Calculated properties

According to HSE06 on r2SCAN geometries, an O atom (bonded to 3 Ga; 3.33 Å from the defect) at an O vacancy (charge +2; the missing O was bonded to 1 In and 2 Ga; nearest metals Ga at 2.0 Å, Ga at 2.1 Å, In at 2.2 Å, Ga at 3.3 Å and Ga at 3.5 Å) in non-crystalline In-Ga oxide of metal composition In:Ga = 1:2 (remark: such values missed their lab check; a learned potential made the glass) has a ¹⁷O quadrupolar coupling constant C_Q of 6.20 MHz.